- rhombohedral Sc-Au-Zn compound Sc3AuZn8 [R3m]: DFT-r2SCAN DOS at the Fermi level 0.45 per eV per atom
- tetragonal Sc-In-Ga compound Sc2InGa [P4/mmm]: DFT-r2SCAN unscreened Drude plasma frequency ħω_p 3.79 eV, smallest eigenvalue of the unscreened plasma frequency tensor 3.51 eV, lowest plasmon energy 13.54 eV, absorptance averaged over the solar spectrum in the opaque limit 46 %, luminous transmittance of a 10 nm thick film 24 %, width of the hyperbolic region 0.00 eV